DFT results

- gaseous PCl2(SH), name: dichloro(sulfanyl)phosphine: ωB97X-D3(BJ) shortest centre–ligand P–Cl bond distance 2.044 angstrom, max. central atom-ligand distance d(P-Cl) 2.054 angstrom, P-S internuclear distance 2.095 angstrom, Cl-P-Cl bond angle 100 °, smallest angle between P–Cl and P–S bonds at the same P atom 97 °, ∠(Cl–P–S)_max 103 °